Formula & Space group & Case & Functional & Remark & Result & observed \\
\hline
LiGaSe2 & - & (11-20) film, about 8 Å thick (on the ordered crystal's own axes) & HSE06 & - & ionization energy 6.40 eV & - \\
TaTiC(11-20) & P3m1 & film thickness 10.7 Å & PBEsol & - & surface energy per unit area 3.27 J/m2 & - \\
wurtzite SiGe & P63mc & (11-20) surface, 7.8 Å film, hydrogen-capped & PBEsol & - & slab thickness between the outermost non-H nuclei 5.819 Å; shortest distance between non-H atoms 2.389 Å & - \\
Mg3S2Se & P-3m1 & Te dopant on a Se site, on 1 of 4 sublattice sites & RPBE & doubtful: it includes the strain energy of another functional's geometry & substitutional energy 1.24 eV & - \\
ScGa5N6 & R3 & P dopant on a N site (site 3 of 4), on 1 of 12 sublattice sites & PBE0 & - & computed largest energy gap near the Fermi level 3.513 eV; computed energy separation between the highest filled and lowest empty states 3.513 eV & - \\
AgCuF4 & P21/c & - & PET-MAD-S 1.6 (machine-learned potential) & - & formation energy -1.54 eV/atom & - \\
Al2GaP2N(1 0 0) & Imm2 & film thickness 9.0 Å & PET-OMAD-S (machine-learned potential) & - & surface energy per unit area 0.96 J/m2 & - \\
tetragonal CsAuBr3 perovskite & I4/mmm & Te substituting for Br (5-fold site), 1 in 18 & HSE06 & - & computed largest energy gap near the Fermi level 1.206 eV; computed energy separation between the highest filled and lowest empty states 0.000 eV; total magnetization of the cell 1 μ_B; maximum local spin moment 0.394 μ_B & undoped CsAuBr3 (distorted perovskite, I4/mmm): optical gap = 1.6 eV (optical reflectivity) \\
Al3Ag & - & (111) film, about 9 Å thick & PBEsol & - & work function Φ 4.12 eV & - \\
GaRhTh & P-62m & - & LDA & - & N(E) within ~0.4 eV of E_F 0.655 states/eV per atom & - \\
Hg3Cd3Se2Te4 & P3m1 & - & PBEsol & - & unit-cell parameter a 4.504 Å; lattice constant c 22.05 Å & - \\
Ni2Fe3 & - & (0001)-oriented film, ≈8-Å-thick layer, film plane {111} in the underlying cubic frame, outermost Fe exchanged for Mo & PBEsol & doubtful & total magnetic moment per atom 0.80 μB/atom & - \\
ZnNaAs & P4/nmm & neutral As-on-Zn antisite, +2.25% biaxial strain in the (001) plane, 24-atom supercell & LDA & doubtful & total magnetization of the cell 0.378 μ_B; maximum local spin moment 0.055 μ_B & - \\
Ge2MoSiO6 & - & 2D sheet & rVV10 & - & work function Φ 4.18 eV & - \\
Cs4BrCl3 & Im-3m & - & HSE06@PBE & - & computed bandgap 6.33 eV & - \\
HfGe2Si3N8 & Cm & - & PET-MAD-S 1.6 (machine-learned potential) & - & Voigt–Reuss–Hill shear modulus 178.5 GPa; Hill-averaged Young's modulus 433.5 GPa; frequency of the highest optical mode at Γ in the computed cell 924.7 1/cm; polycrystalline Poisson's ratio ν (Hill average) 0.214; v_L (polycrystal) 8.770 km s⁻¹; isotropic aggregate V_S 5.289 km s⁻¹ & - \\